DFT results

Compound	Space group	System	Theory	Remark	Result
monoclinic CdHgZn2S4	Cm	+0.75% [010] uniaxial strain	PBEsol	doubtful	ε(0) 11.5
SrCuIn	C2/m	-	r²SCAN	-	enthalpy of formation -0.31 eV/atom